## alpha-cristobalite SiO2 (101) surface carrying 4.9 × 10¹⁴ single silanols/cm², band of the bend of OH bonded to Si (mixed with the motion of the slab's own bonds; 2 modes per cell) at the reacting site after the step O-MoCl4* + BEt3 → O-MoEtCl3* + BEt2Cl (earlier: MoCl5 binds at O-H and loses Cl as HCl), A_cell = 1.6 nm²
rev-vdW-DF2 results
remark: not checked against measurements; the product may have lower forms; less sure, as it couples to atoms that were held
IR intensity per cell with the field normal to the surface: 45 km/mol